[r2SCAN] In-Ga-Zn oxide (amorphous, 1:1:4 metal atomic ratio), O atom (bonded to 1 In, 1 Ga and 2 Zn; 3.04 Å from the defect) at an O vacancy holding one H (charge -1; as H on metal; the missing O was bonded to 1 In and 3 Zn; nearest metals Zn at 1.6 Å, Zn at 1.8 Å, In at 2.0 Å, Zn at 2.1 Å and Zn at 3.5 Å) (remark: not checked against measurements; a learned potential made the glass; it may ionize in a larger cell; metals trap two of the electrons, and in HSE06 such forms are almost never as stable as charge +1; without the cell's charged background, about 0.2 eV higher per unit of positive charge; with the core hole its sign may differ): initial-state O 1s core-level shift (CLS) from the mean O binding energy in the defect-free film = -0.14 eV, initial-state O 1s core-level binding energy shift relative to the same atom in the defect-free structure = -0.08 eV
[B3LYP-D4/C-PCM] Si-C cleavage by OH⁻(aq) in Si(CH2SiH3)2(OH)-CH2SiH3 (cluster model for SiC or SiCO), 3 further explicit waters, etchant at 1 mol/L, associative path (remark: this method missed its lab check): increase in Gibbs energy at 25 °C across the pair of points setting the barrier in ωB97M-V = 144.7 kJ/mol
[CCSD(T)//ωB97X-D3(BJ)] dissociative electron ionisation of an isolated GeH2Cl2 molecule giving neutral GeH2Cl, Cl⁺ and 2 outgoing electrons (remark: not checked against measurements): thermodynamic threshold energy at 0 K = 16.99 eV
[PBEsol ΔSCF on r²SCAN geometries] diamond cubic Si [Fd-3m], C on Si's site next to interstitial F, charge +1, atom: F with 2 Si at 1.74 to 1.79 Å, part of the defect (remark: such values missed their lab check, which had only other elements; one k-point can split like atoms by about 0.3 eV): F 1s XPS chemical shift vs. interstitial F (q = +1) = 0.02 eV
[transition-state theory on PBEsol with r²SCAN+rVV10's prefactor] isolated W adatom at a close-packed step edge of Mo(110) (remark: the same calculation in r2SCAN+rVV10 missed its lab check on barriers): per-path rate constant for adatom hopping on the terrace at 25 °C = 0.40 s⁻¹, per-path rate constant for adatom hopping on the terrace at 100 °C = 130 s⁻¹, per-path rate constant for adatom hopping on the terrace at 250 °C = 100000 s⁻¹, per-path rate constant for adatom hopping on the terrace at 400 °C = 4e+06 s⁻¹
[optB88-vdW//rev-vdW-DF2] splitting of chemisorbed HCHO into adsorbed CH2 and an oxygen adatom on Si-terminated NbSi2(10-12) (remark: the same calculation in rev-vdW-DF2 missed its lab check; the surface itself rearranges): forward barrier Ea,fwd, referenced to the adsorbed reactant = 0.88 eV, ETS − E(gas-phase reactant) = -1.10 eV
[r²SCAN-D4//ωB97X-D3(BJ)] the gas-phase dissociative electron attachment e⁻ + Hf(NH2)2(NMe2) → Hf(NH2)2⁻ + NMe2 (remark: not checked against measurements): thermodynamic threshold energy at 0 K = 3.68 eV
[r²SCAN+SOC] ScAuGe [P63mc], r2SCAN structure (remark: its Fermi surface is small, so slight doping could change this greatly): mean Fermi velocity vF = 4.13 ×10⁵ m/s
[transition-state theory on r²SCAN+rVV10] clean Ru(0001), tetrakis(dimethylamido)hafnium adsorbed on a full inhibitor layer of 1,3-dimethylimidazol-2-ylidene (bound by IMe → C5H7N2* + ½ H2; 3.8 per nm²), less one molecule per cell,, 1.57 nm² cell, gas at 10 Pa (remark: not checked against measurements; with estimated vibrations): log10 of the fractional coverage of physisorbed or chemisorbed intact molecules in equilibrium with the gas at 250 °C, not counting reactions = -5.7
[ωB97X-D3(BJ)] gaseous AlI⁻, doublet, anion of: aluminium monoiodide: Al–I distance = 2.688 Å
[r2SCAN] F on O's site in amorphous In-Ga-Zn oxide (In:Ga:Zn = 5:1:3), at an O site originally bonded to Ga at 1.88 Å, In at 2.16 Å, In at 2.18 Å, In at 2.23 Å, Fermi level at the conduction band minimum, against ½F2 and ½O2 (remark: a learned potential made the glass; not checked against measurements; one site in one model; in a larger cell the conduction band may take its electrons; includes a lasting rearrangement of the glass): E_form, charge state -1 = 0.58 eV
[spin-polarized r²SCAN+rVV10 on geometries relaxed without spin] MFM capacitor at V = 0 (film: Pca21 Hf0.5Zr0.5O2 (001), both electrodes: W (110)), 8 cation planes thick, ordered alloy, bcc W strained to fit the film, abrupt single-domain model, polarization counted from cubic fluorite, with Y in place of all the outermost cations and 1/2 O removed for each outermost cation at its top interface (remark: not checked against measurements): up-polarity energy with respect to down polarity = -0.34 J/m2